DFT results

Crystal  Case  Method  Remark  Result
amorphous In-Ga oxide (In:Ga = 2:1)  In atom (bonded to 7 O; 2.85 Å from the defect) at interstitial H (charge +1; as a hydroxyl; nearest metals In at 2.5 Å, In at 2.5 Å, In at 2.6 Å, In at 2.9 Å and Ga at 3.0 Å)  HSE06 on r²SCAN geometries  such values missed their lab check, which had only other elements; a learned potential made the glass  quadrupole coupling constant C_Q of ¹¹⁵In -165 MHz
a-InGaO (In:Ga = 3:1)  In atom (neighbours O at 2.05, 2.15, 2.21, 2.25 and 2.32 Å; H at 1.94 Å; nearest metal In at 3.01 Å; 1.94 Å from the defect) at an O vacancy holding one H (charge +1; as H on metal; the missing O was bonded to 4 In; nearest metals In at 2.2 Å, In at 2.4 Å, In at 2.6 Å, In at 2.7 Å and Ga at 2.9 Å)  DFT-r2SCAN  such values missed their lab check, which had only other elements; a learned potential made the glass  quadrupole coupling constant C_Q of ¹¹⁵In -224 MHz; EFG tensor asymmetry 0.49
amorphous In-Ga-Zn oxide (In:Ga:Zn = 2:3:1)  In atom (neighbours O at 2.09, 2.14, 2.16, 2.21 and 2.47 Å; H at 1.96 Å; nearest metal Zn at 2.97 Å; 1.96 Å from the defect) at interstitial H (charge -1; as H on metal; nearest metals In at 2.0 Å, In at 2.0 Å, Ga at 2.6 Å, Zn at 3.2 Å and In at 3.3 Å)  LAK on r²SCAN geometries  such values missed their lab check, which had only other elements; a learned potential made the glass; usually not the lowest form at this charge  quadrupole coupling constant C_Q of ¹¹⁵In 207 MHz; EFG tensor asymmetry 0.43
a-InGaZnO (In:Ga:Zn = 1:1:2)  In atom (bonded to 6 O; 3.66 Å from the defect) at interstitial H (charge -1; as H on metal; nearest metals Zn at 1.7 Å, Zn at 1.8 Å, Zn at 2.8 Å, Zn at 3.0 Å and In at 3.0 Å)  DFT-r2SCAN  such values missed their lab check, which had only other elements; a learned potential made the glass; usually not the lowest form at this charge  quadrupole coupling constant C_Q of ¹¹⁵In -259 MHz; EFG tensor asymmetry 0.14
a-InZnO (In:Zn = 2:1)  In atom (neighbours O at 2.01, 2.07, 2.12, 2.17 and 2.40 Å; nearest metal In at 2.93 Å; 2.29 Å from the defect) at an O vacancy (charge +2; the missing O was bonded to 3 In; nearest metals In at 2.3 Å, In at 2.3 Å, In at 2.4 Å, Zn at 3.1 Å and In at 3.6 Å)  DFT-r2SCAN  such values missed their lab check, which had only other elements; a learned potential made the glass  quadrupole coupling constant C_Q of ¹¹⁵In -339 MHz; EFG tensor asymmetry 0.09
amorphous In-Zn oxide (In:Zn = 5:1)  In atom (bonded to 6 O; to 5 O without the defect; 2.87 Å from the defect) at an O vacancy holding one H (charge +1; as H on metal; the missing O was bonded to 4 In; nearest metals In at 2.0 Å, In at 2.3 Å, In at 2.5 Å, In at 2.9 Å and Zn at 3.4 Å)  LAK on r²SCAN geometries  such values missed their lab check, which had only other elements; a learned potential made the glass  quadrupole coupling constant C_Q of ¹¹⁵In -287 MHz
In2O3 (amorphous)  In atom (bonded to 6 O; 3.87 Å from the defect) at an O vacancy with one H 3.8 Å away (charge -1; as H on metal; the missing O was bonded to 3 In; the metals nearest to the vacant site are In at 1.8 Å, In at 1.9 Å, In at 2.2 Å, In at 3.5 Å and In at 3.5 Å)  HSE06 on r²SCAN geometries  such values missed their lab check, which had only other elements; a learned potential made the glass; it may ionize in a larger cell; metals trap two of the electrons, and in HSE06 such forms are almost never as stable as charge +1  quadrupole coupling constant C_Q of ¹¹⁵In 336 MHz
a-InGaZnO (In:Ga:Zn = 3:1:1)  In atom (neighbours O at 2.07, 2.14, 2.15, 2.19 and 2.34 Å; nearest metal In at 3.29 Å; 2.66 Å from the defect) at an O vacancy (charge +2; the missing O was bonded to 4 In; nearest metals In at 2.2 Å, In at 2.6 Å, In at 2.7 Å, In at 3.1 Å and In at 3.6 Å)  DFT-r2SCAN  such values missed their lab check, which had only other elements; a learned potential made the glass  quadrupole coupling constant C_Q of ¹¹⁵In 142 MHz; EFG tensor asymmetry 0.40
InGaZnO4 (amorphous)  In atom (bonded to 5 O; 3.42 Å from the defect) at an O vacancy with one H 2.2 Å away (charge -1; as H on metal; the missing O was bonded to 1 Ga and 2 Zn; the metals nearest to the vacant site are Zn at 1.6 Å, Ga at 1.7 Å, Zn at 1.7 Å, Zn at 2.7 Å and Zn at 3.3 Å)  DFT-r2SCAN  such values missed their lab check, which had only other elements; a learned potential made the glass; it may ionize in a larger cell; metals trap two of the electrons, and in HSE06 such forms are almost never as stable as charge +1  quadrupole coupling constant C_Q of ¹¹⁵In -158 MHz; EFG tensor asymmetry 0.64
a-InZnO (In:Zn = 1:2)  In atom (bonded to 6 O; 3.98 Å from the defect) at an O vacancy holding one H (charge -1; as H on metal; the missing O was bonded to 5 Zn; nearest metals Zn at 1.8 Å, Zn at 1.9 Å, Zn at 2.1 Å, Zn at 2.2 Å and Zn at 2.3 Å)  LAK on r²SCAN geometries  such values missed their lab check, which had only other elements; a learned potential made the glass; it may ionize in a larger cell; metals trap two of the electrons, and in HSE06 such forms are almost never as stable as charge +1  quadrupole coupling constant C_Q of ¹¹⁵In 176 MHz
amorphous In-Ga-Zn oxide (In:Ga:Zn = 3:2:1)  In atom (bonded to 6 O; to 5 O without the defect; 2.66 Å from the defect) at an O vacancy (charge 0; the missing O was bonded to 1 In and 2 Ga; nearest metals Ga at 1.5 Å, Ga at 1.7 Å, In at 2.7 Å, Ga at 3.3 Å and Zn at 3.6 Å)  LAK on r²SCAN geometries  such values missed their lab check, which had only other elements; a learned potential made the glass  quadrupole coupling constant C_Q of ¹¹⁵In 227 MHz
amorphous In-Ga oxide (In:Ga = 1:1)  In atom (bonded to 6 O at 2.13 to 2.36 Å), defect-free, quenched sample 7  DFT-r2SCAN  such values missed their lab check, which had only other elements; a learned potential made the glass  quadrupole coupling constant C_Q of ¹¹⁵In -191 MHz; EFG tensor asymmetry 0.65